At the DFT (PBEsol) level, a neutral Al vacancy (next to 5 Al, 5 Cu and 2 Zr) in ZrCu₅Al₇ (space group C2) (26-site supercell, all Δμ = 0 relative to the elemental phases) shows a defect formation energy of 1.5 eV. According to HSE06 hybrid DFT, the (110) surface of ScRh4 (space group I4/m) (12.9 Å film) has a work function of 4.6 eV. According to DFT (PBEsol), a Pb₂OF₂(1 0 0) slab (space group P4₂/nmc) (8.2-Å-thick slab) has an ionization energy of 6.4 eV. At the DFT (PBEsol) level, W at the Sn position in stannite-type copper cadmium tin selenide (1/4 substitution) (remark: doubtful: the moment doesn't fit the electron count, so bands are partly filled on this k-mesh) shows a computed gap between filled and empty levels of 0.000 eV. At the DFT (PBEsol) level, a neutral Ag-on-Co antisite in Co4AgSe8 (space group I-4m2) (26-atom cell) shows a density of states within about 0.4 eV of the Fermi level of 0.560 states/eV per atom. According to HSE06 hybrid DFT, a Ba₂PN₃(1 1 0) slab (space group Cmcm) (5.5-Å-thick slab) has an electron affinity of 1.6 eV. According to HSE06 hybrid DFT, Rh substituting for W in CaWO4 (space group I41/a) (25% Rh) (remark: doubtful) has a computed widest gap near the Fermi level of 1.759 eV. At the r2SCAN+SOC level, MgMoPd6 (space group P4/mmm) shows a density of states within about 0.4 eV of the Fermi level of 0.548 states/eV per atom. According to DFT (PBEsol), neutral antisite C on the Si sublattice (site 1 of 6) in GeSi₆C₆Sn (space group Cm) (28-site supercell, all Δμ = 0 relative to the elemental phases) (remark: doubtful: it relaxed to a cell whose proportions differ from the given one's by over 8%) has a defect formation energy of 4.5 eV. At the PET-OMat-S (machine-learned potential) level, the (100) surface of MgAgZn2 (space group I-4m2) (6.1 Å film) (remark: doubtful: the cell's symmetry or starting geometry may have kept it from a lower structure) shows a surface energy of 0.8 J/m2. According to HSE06 hybrid DFT, the (0 0 1) facet of hafnium disulfide (HfS₂) (space group Fd3̄m) (7.7-Å-thick slab) has an electron affinity of 4.7 eV. According to DD-PBE0, Si substituting for Ge in TiGeO4 (space group P21212) (1 in 8) has a computed widest gap near the Fermi level of 3.828 eV and a computed gap between filled and empty levels of 3.828 eV. According to rev-vdW-DF2, BiSbSSe₂ (space group Cm) has a hole mass (harmonic mean over directions) of 0.456 m_e. At the r2SCAN meta-GGA level, a Rb₂Pt₃S₄(1 1 0) slab (space group Fmmm) (8.3-Å-thick slab) shows a surface energy of 0.9 J/m2. At the PBEsol+DMFT level, MgNi₂Te₃ (space group P6₃22) shows a largest lasting moment of a d shell in the paramagnet of 0.199 μB, a largest instantaneous moment of a d shell of 0.995 μB and a mass enhancement of the quasiparticles of 1.514. According to WC, an anticotunnite lithium oxide(0 0 1) slab (14.6-Å-thick slab) has an electron affinity of 1.1 eV.